Computed values

* Sr$_3$YAl$_8$ (space group R3m): DFT-r2SCAN bulk modulus 59 GPa
* SrTiH5 (space group Pnma): DFT-r2SCAN bulk modulus 48 GPa
* Mn$_7$Pd$_9$ (space group I4/mmm): DFT-r2SCAN bulk modulus 146 GPa
* Zr4GaC2As (space group P-6m2): DFT-r2SCAN bulk modulus 148 GPa
* C8H10N4O5 (space group P-1): r2SCAN+rVV10 bulk modulus 20 GPa
* Ba$_3$LaYS$_6$ (space group R$\bar{3}$c): r2SCAN+rVV10 bulk modulus 50 GPa
* AgNi$_2$AsO$_6$ (space group R3): r2SCAN+U bulk modulus 180 GPa
* Co6AlGe (space group P4/mmm): DFT-r2SCAN bulk modulus 196 GPa
* ZrTi$_4$Cu (space group P4/mmm): DFT-r2SCAN bulk modulus 115 GPa
* PtInGa$_2$ (space group Cmcm): DFT-r2SCAN bulk modulus 110 GPa
* NbNi4Al5 (space group P4/mmm): DFT-r2SCAN bulk modulus 171 GPa
* AuPSe$_4$ (space group P$\bar{1}$): r2SCAN+rVV10 bulk modulus 16 GPa